DFT results

When trigonal Se [P3221] (-0.8% biaxial strain in the (0001) plane) is calculated with PET-MAD-S 1.6+D3(BJ) (machine-learned potential) (remark: doubtful: it relaxed to a cell whose proportions differ from the given one's by over 8%), the E$_{strained}$ − E$_{unstrained}$ is 0.141 meV/atom and the average in-plane stress (tensile positive) is -0.123 GPa.
When WNbS$_2$Te$_2$ [P3m1] (-3% uniaxial strain along [11-20]) is calculated with LDA (remark: doubtful: it includes the strain energy of another functional's geometry), the E$_{strained}$ − E$_{unstrained}$ is -10.62 meV/atom.
When Cd$_5$Hg$_3$Te$_8$ [Pm] (+1.5% biaxial strain in the (010) plane) is calculated with LDA (remark: doubtful), the E$_{strained}$ − E$_{unstrained}$ is 2.713 meV/atom.
We ran AM05 on GeSi$_3$O$_8$ [P3] (+1.2% biaxial strain in the (0001) plane) and found that its E$_{strained}$ − E$_{unstrained}$ is 1.055 meV/atom and its average in-plane stress (tensile positive) is 0.895 GPa.
When In$_2$GaP$_3$ [P3m1] (-0.75% uniaxial strain along [0001]) is calculated with GFN1-xTB (tight binding), the E$_{strained}$ − E$_{unstrained}$ is 0.466 meV/atom and the tension-positive uniaxial stress is -0.783 GPa.
We ran PET-OMat-S (machine-learned potential) on Hf$_3$Nb$_2$N$_5$ [R$\bar{3}$m] (+1% uniaxial strain along [1-100], other dimensions held) and found that its E$_{strained}$ − E$_{unstrained}$ is 1.511 meV/atom and its tension-positive uniaxial stress is 4.113 GPa.
We ran AM05 on Sn$_7$Si [P3m1] (+1.5% biaxial strain in the (0001) plane) and found that its E$_{strained}$ − E$_{unstrained}$ is 4.111 meV/atom and its average in-plane stress (tensile positive) is 1.371 GPa.
When SnSi$_2$ [Cm] (+3.6% uniaxial strain along [100]) is calculated with GFN1-xTB (tight binding), the E$_{strained}$ − E$_{unstrained}$ is 9.013 meV/atom and the tension-positive uniaxial stress is 3.240 GPa.